a 2-atom Mo cluster on bare IrO2(110), lowest form found, unreacted with the surface by RPBE (remark: the same calculation in r2SCAN+rVV10 missed its lab check; may include a change of the surface itself; rests on an intact structure that is metastable against reacting with the surface; the thin slab distorts) => binding energy per atom relative to isolated adatoms (positive = bound) 0.47 eV, E_(N−1) + E_1 − E_N (adsorbed clusters and isolated adatom) 0.94 eV, formation energy per atom with respect to bulk metal 0.86 eV, cohesive energy per atom of the adsorbed cluster, including its bonding to the surface, vs. free atoms (positive = bound) 4.79 eV
a 5-atom Au cluster on α-cristobalite SiO2(101) with 2.4 OSiMe3 and 2.4 OH per nm², lowest form found, unreacted with the surface by PBEsol (remark: the same calculation in r2SCAN+rVV10 missed its lab check; may include a change of the surface itself; an atom lies within the surface) => binding energy per atom relative to isolated adatoms (positive = bound) 1.68 eV, E_(N−1) + E_1 − E_N (adsorbed clusters and isolated adatom) 1.54 eV, formation energy per atom with respect to bulk metal 1.62 eV, cohesive energy per atom of the adsorbed cluster, including its bonding to the surface, vs. free atoms (positive = bound) 2.11 eV, energy required to break up into separate 3- and 2-atom clusters on the surface 0.95 eV
a 5-atom Mn cluster on bare MgO(100), lowest form found, unreacted with the surface by PBEsol (remark: the same calculation in r2SCAN+rVV10 missed its lab check; a cluster changed between flat and heaped in this method) => binding energy per atom relative to isolated adatoms (positive = bound) 1.22 eV, E_(N−1) + E_1 − E_N (adsorbed clusters and isolated adatom) 1.91 eV, cohesive energy per atom of the adsorbed cluster, including its bonding to the surface, vs. free atoms (positive = bound) 2.28 eV, energy required to break up into separate 3- and 2-atom clusters on the surface 3.11 eV
Mg_6 on clean ZrN(100), most stable configuration found, no reaction with the surface by PBEsol (remark: the same calculation in r2SCAN+rVV10 missed its lab check; a larger cell may hold a lower, longer shape) => binding energy per atom relative to isolated adatoms (positive = bound) 0.58 eV, E_(N−1) + E_1 − E_N (adsorbed clusters and isolated adatom) 1.02 eV, formation energy per atom with respect to bulk metal 0.06 eV, cohesive energy per atom of the adsorbed cluster, including its bonding to the surface, vs. free atoms (positive = bound) 1.65 eV, energy required to break up into separate 4- and 2-atom clusters on the surface 1.19 eV, energy required to break up into separate 3- and 3-atom clusters on the surface 1.59 eV
Bi_2 on clean TaC(100), most stable configuration found, no reaction with the surface by PBEsol (remark: the same calculation in r2SCAN+rVV10 missed its lab check) => binding energy per atom relative to isolated adatoms (positive = bound) -0.12 eV, E_(N−1) + E_1 − E_N (adsorbed clusters and isolated adatom) -0.25 eV, cohesive energy per atom of the adsorbed cluster, including its bonding to the surface, vs. free atoms (positive = bound) 3.11 eV
Re_2/1T-HfS2 (monolayer), most stable configuration found, no reaction with the surface by PBEsol (remark: the same calculation in r2SCAN+rVV10 missed its lab check; rests on an intact structure that is metastable against reacting with the surface; a cluster reacted with the surface in this method; its magnetic state differs between methods; the flat form isn't level) => binding energy per atom relative to isolated adatoms (positive = bound) -0.56 eV, E_(N−1) + E_1 − E_N (adsorbed clusters and isolated adatom) -1.11 eV, formation energy per atom with respect to bulk metal 4.18 eV, cohesive energy per atom of the adsorbed cluster, including its bonding to the surface, vs. free atoms (positive = bound) 4.61 eV
a 2-atom Mn cluster on a free monolayer of MoS2, with one top S in 16 missing, lowest form found, unreacted with the surface by PBEsol (remark: the same calculation in r2SCAN+rVV10 missed its lab check; each separated part has a vacancy of its own; the flat form isn't level) => binding energy per atom relative to isolated adatoms (positive = bound) -0.91 eV, E_(N−1) + E_1 − E_N (adsorbed clusters and isolated adatom) -1.81 eV
a 2-atom Bi cluster on monolayer WS2, lowest form found, unreacted with the surface by r2SCAN+rVV10 (remark: this method missed its lab check) => binding energy per atom relative to isolated adatoms (positive = bound) 1.04 eV, E_(N−1) + E_1 − E_N (adsorbed clusters and isolated adatom) 2.08 eV, cohesive energy per atom of the adsorbed cluster, including its bonding to the surface, vs. free atoms (positive = bound) 1.32 eV
a 2-atom Nb cluster on Si(100)-(2×1), with one H on each dimer atom, lowest form found, including any reaction with the surface by r2SCAN+rVV10 (remark: this method missed its lab check; an atom lies within the surface; the lowest form lies wholly beneath the top layer; it reacts with the surface, and a lower structure may well be missing) => binding energy per atom relative to isolated adatoms (positive = bound) 0.62 eV, formation energy per atom with respect to bulk metal 2.06 eV, cohesive energy per atom of the adsorbed cluster, including its bonding to the surface, vs. free atoms (positive = bound) 4.70 eV
W_2 on clean NiAl(110), most stable configuration found, no reaction with the surface by RPBE (remark: the same calculation in r2SCAN+rVV10 missed its lab check) => binding energy per atom relative to isolated adatoms (positive = bound) 0.90 eV, E_(N−1) + E_1 − E_N (adsorbed clusters and isolated adatom) 1.80 eV, formation energy per atom with respect to bulk metal 3.03 eV, cohesive energy per atom of the adsorbed cluster, including its bonding to the surface, vs. free atoms (positive = bound) 4.63 eV
Mg_4/β-Si3N4(10-10) with surface NH2 and NH densities of 4.5 and 4.5 nm⁻², respectively, most stable configuration found, no reaction with the surface by HSE06+D3(BJ)//r2SCAN+rVV10 (remark: the same calculation in r2SCAN+rVV10 missed its lab check) => binding energy per atom relative to isolated adatoms (positive = bound) 0.35 eV, cohesive energy per atom of the adsorbed cluster, including its bonding to the surface, vs. free atoms (positive = bound) 0.86 eV, energy required to break up into separate 2- and 2-atom clusters on the surface 0.99 eV
Mn_5 cluster supported on a MoTe2 monolayer, most stable configuration found, no reaction with the surface by rev-vdW-DF2 (remark: the same calculation in r2SCAN+rVV10 missed its lab check; an atom lies within the surface; includes the cost of raising sunken adatoms to the surface; rests on an intact structure that is metastable against reacting with the surface; the program warned about an electronic state; a cluster changed between flat and heaped in this method; its magnetic state differs between methods; the flat form isn't level) => binding energy per atom relative to isolated adatoms (positive = bound) -0.99 eV, E_(N−1) + E_1 − E_N (adsorbed clusters and isolated adatom) -0.07 eV
a 2-atom Pd cluster on Ag(111), lowest form found, unreacted with the surface by r2SCAN+rVV10 (remark: this method missed its lab check) => binding energy per atom relative to isolated adatoms (positive = bound) 0.21 eV, E_(N−1) + E_1 − E_N (adsorbed clusters and isolated adatom) 0.43 eV, cohesive energy per atom of the adsorbed cluster, including its bonding to the surface, vs. free atoms (positive = bound) 3.28 eV
Co 3-atom cluster supported on TiN(111) with a complete NH layer occupying the next layer of N sites, most stable configuration found, no reaction with the surface by RPBE (remark: the same calculation in r2SCAN+rVV10 missed its lab check; the intact adatom is only metastable; rests on an intact structure that is metastable against reacting with the surface; an idealized termination) => binding energy per atom relative to isolated adatoms (positive = bound) 0.68 eV
Fe_6/1T-PtSe2 (monolayer), most stable configuration found, no reaction with the surface by HSE06+D3(BJ)//r2SCAN+rVV10 (remark: the same calculation in r2SCAN+rVV10 missed its lab check; a larger cell may hold a lower, longer shape; rests on an intact structure that is metastable against reacting with the surface; the flat form may be barely stable, or a saddle; the flat form isn't level) => binding energy per atom relative to isolated adatoms (positive = bound) 0.67 eV, cohesive energy per atom of the adsorbed cluster, including its bonding to the surface, vs. free atoms (positive = bound) 2.26 eV
a 3-atom Mn cluster on Ru(0001), with a quarter layer of O in hcp hollows (2×2), lowest form found, unreacted with the surface by PBEsol (remark: the same calculation in r2SCAN+rVV10 missed its lab check; rests on an intact structure that is metastable against reacting with the surface) => binding energy per atom relative to isolated adatoms (positive = bound) 0.35 eV, E_(N−1) + E_1 − E_N (adsorbed clusters and isolated adatom) 0.59 eV, cohesive energy per atom of the adsorbed cluster, including its bonding to the surface, vs. free atoms (positive = bound) 3.83 eV
Mn ad-cluster of 6 atoms on Pt(111), most stable configuration found, no reaction with the surface by r2SCAN+rVV10 (remark: this method missed its lab check; the program warned about an electronic state) => binding energy per atom relative to isolated adatoms (positive = bound) -0.11 eV, E_(N−1) + E_1 − E_N (adsorbed clusters and isolated adatom) -0.15 eV, cohesive energy per atom of the adsorbed cluster, including its bonding to the surface, vs. free atoms (positive = bound) 4.16 eV, energy required to break up into separate 4- and 2-atom clusters on the surface -0.07 eV, energy required to break up into separate 3- and 3-atom clusters on the surface -0.26 eV
a 2-atom W cluster on bare rutile TiO2(110), lowest form found, unreacted with the surface by PBEsol (remark: the same calculation in r2SCAN+rVV10 missed its lab check; rests on an intact structure that is metastable against reacting with the surface; depends on the slab's thickness) => binding energy per atom relative to isolated adatoms (positive = bound) 0.97 eV, E_(N−1) + E_1 − E_N (adsorbed clusters and isolated adatom) 1.93 eV, formation energy per atom with respect to bulk metal 3.54 eV, cohesive energy per atom of the adsorbed cluster, including its bonding to the surface, vs. free atoms (positive = bound) 5.60 eV
Mg ad-cluster of 4 atoms on Ta(110), most stable configuration found, no reaction with the surface by RPBE (remark: the same calculation in r2SCAN+rVV10 missed its lab check; a larger cell may hold a lower, longer shape) => binding energy per atom relative to isolated adatoms (positive = bound) -0.01 eV, E_(N−1) + E_1 − E_N (adsorbed clusters and isolated adatom) 0.01 eV, formation energy per atom with respect to bulk metal -0.37 eV, cohesive energy per atom of the adsorbed cluster, including its bonding to the surface, vs. free atoms (positive = bound) 1.70 eV, energy required to break up into separate 2- and 2-atom clusters on the surface 0.00 eV
molybdenum 2-mer on clean hexagonal La2O3(0001), most stable configuration found, no reaction with the surface by r2SCAN+rVV10 (remark: this method missed its lab check) => binding energy per atom relative to isolated adatoms (positive = bound) 1.64 eV, E_(N−1) + E_1 − E_N (adsorbed clusters and isolated adatom) 3.28 eV, formation energy per atom with respect to bulk metal 3.54 eV, cohesive energy per atom of the adsorbed cluster, including its bonding to the surface, vs. free atoms (positive = bound) 2.45 eV
W_3 cluster on the clean m-ZrO2(-111) surface, most stable configuration found, no reaction with the surface by rev-vdW-DF2 (remark: the same calculation in r2SCAN+rVV10 missed its lab check; rests on an intact structure that is metastable against reacting with the surface) => binding energy per atom relative to isolated adatoms (positive = bound) 2.18 eV, E_(N−1) + E_1 − E_N (adsorbed clusters and isolated adatom) 3.43 eV, formation energy per atom with respect to bulk metal 3.46 eV, cohesive energy per atom of the adsorbed cluster, including its bonding to the surface, vs. free atoms (positive = bound) 5.27 eV
Ag_3/1T-SnS2 (monolayer), most stable configuration found, no reaction with the surface by PBEsol (remark: the same calculation in r2SCAN+rVV10 missed its lab check) => binding energy per atom relative to isolated adatoms (positive = bound) 0.08 eV, E_(N−1) + E_1 − E_N (adsorbed clusters and isolated adatom) 0.65 eV, formation energy per atom with respect to bulk metal 1.07 eV, cohesive energy per atom of the adsorbed cluster, including its bonding to the surface, vs. free atoms (positive = bound) 2.02 eV
adsorbed Bi2 cluster on otherwise adsorbate-free wurtzite ZnO(10-10), most stable configuration found, no reaction with the surface by rev-vdW-DF2 (remark: the same calculation in r2SCAN+rVV10 missed its lab check) => binding energy per atom relative to isolated adatoms (positive = bound) 0.73 eV, E_(N−1) + E_1 − E_N (adsorbed clusters and isolated adatom) 1.45 eV, cohesive energy per atom of the adsorbed cluster, including its bonding to the surface, vs. free atoms (positive = bound) 2.49 eV
Pd4 cluster adsorbed on the bare (100) surface of distorted cubic TaN, most stable configuration found, no reaction with the surface by r2SCAN+rVV10 (remark: this method missed its lab check; the slab's magnetism may be an artefact; a soft, vacancy-free slab, unlike the real crystal) => binding energy per atom relative to isolated adatoms (positive = bound) 0.50 eV, E_(N−1) + E_1 − E_N (adsorbed clusters and isolated adatom) 0.79 eV, cohesive energy per atom of the adsorbed cluster, including its bonding to the surface, vs. free atoms (positive = bound) 3.83 eV, energy required to break up into separate 2- and 2-atom clusters on the surface 1.27 eV
a 3-atom Re cluster on bare Ge(100), with buckled dimers (p(2×2)), lowest form found, including any reaction with the surface by r2SCAN+rVV10 (remark: this method missed its lab check; an atom lies within the surface; may include a change of the surface itself; the lowest form lies wholly beneath the top layer; it reacts with the surface, and a lower structure may well be missing) => binding energy per atom relative to isolated adatoms (positive = bound) 0.36 eV
Zn_6 cluster adsorbed on bare tetragonal W2N(001) adopting the β-Mo2N structure, most stable configuration found, no reaction with the surface by r2SCAN+rVV10 (remark: this method missed its lab check; the program warned about an electronic state; the slab's magnetism may be an artefact; the surface is metastable, as it has a lower form) => binding energy per atom relative to isolated adatoms (positive = bound) 0.07 eV, E_(N−1) + E_1 − E_N (adsorbed clusters and isolated adatom) -0.18 eV, formation energy per atom with respect to bulk metal -0.50 eV, cohesive energy per atom of the adsorbed cluster, including its bonding to the surface, vs. free atoms (positive = bound) 2.18 eV, energy required to break up into separate 4- and 2-atom clusters on the surface 0.67 eV, energy required to break up into separate 3- and 3-atom clusters on the surface 0.72 eV
Ir_2 on clean InP(110), lowest-energy motif found, surface reactions not excluded by PBEsol (remark: the same calculation in r2SCAN+rVV10 missed its lab check; an atom lies within the surface; it reacts with the surface, and a lower structure may well be missing) => binding energy per atom relative to isolated adatoms (positive = bound) 0.42 eV
Re ad-cluster of 6 atoms on Cu(111), most stable configuration found, no reaction with the surface by RPBE (remark: the same calculation in r2SCAN+rVV10 missed its lab check; a larger cell may hold a lower, longer shape) => binding energy per atom relative to isolated adatoms (positive = bound) 2.55 eV, E_(N−1) + E_1 − E_N (adsorbed clusters and isolated adatom) 3.01 eV, formation energy per atom with respect to bulk metal 2.21 eV, cohesive energy per atom of the adsorbed cluster, including its bonding to the surface, vs. free atoms (positive = bound) 4.83 eV, energy required to break up into separate 4- and 2-atom clusters on the surface 3.09 eV, energy required to break up into separate 3- and 3-atom clusters on the surface 3.75 eV
supported Ir_5 cluster on hydroxylated α-Al2O3(0001) at a bridging-OH density of 15.3 nm⁻², most stable configuration found, no reaction with the surface by rev-vdW-DF2 (remark: the same calculation in r2SCAN+rVV10 missed its lab check; the intact adatom is only metastable) => binding energy per atom relative to isolated adatoms (positive = bound) 2.87 eV, E_(N−1) + E_1 − E_N (adsorbed clusters and isolated adatom) 3.36 eV
Mg ad-cluster of 6 atoms on Ir(111), most stable configuration found, no reaction with the surface by PBEsol (remark: the same calculation in r2SCAN+rVV10 missed its lab check) => binding energy per atom relative to isolated adatoms (positive = bound) -0.16 eV, E_(N−1) + E_1 − E_N (adsorbed clusters and isolated adatom) -0.23 eV, formation energy per atom with respect to bulk metal -0.94 eV, cohesive energy per atom of the adsorbed cluster, including its bonding to the surface, vs. free atoms (positive = bound) 2.65 eV, energy required to break up into separate 4- and 2-atom clusters on the surface -0.20 eV, energy required to break up into separate 3- and 3-atom clusters on the surface -0.39 eV
Ta_2 on clean GaN(10-10), most stable configuration found, no reaction with the surface by HSE06+D3(BJ)//r2SCAN+rVV10 (remark: the same calculation in r2SCAN+rVV10 missed its lab check; the intact adatom is only metastable; rests on an intact structure that is metastable against reacting with the surface) => binding energy per atom relative to isolated adatoms (positive = bound) -0.25 eV, E_(N−1) + E_1 − E_N (adsorbed clusters and isolated adatom) -0.50 eV
5-atom titanium cluster supported on clean CoSi2(111) with Si-Co-Si trilayer termination, most stable configuration found, no reaction with the surface by r2SCAN+rVV10 (remark: this method missed its lab check; a larger cell may hold a lower, longer shape; the flat form may be barely stable, or a saddle; the flat form isn't level) => binding energy per atom relative to isolated adatoms (positive = bound) -1.31 eV, E_(N−1) + E_1 − E_N (adsorbed clusters and isolated adatom) -2.42 eV, formation energy per atom with respect to bulk metal -0.29 eV, cohesive energy per atom of the adsorbed cluster, including its bonding to the surface, vs. free atoms (positive = bound) 5.16 eV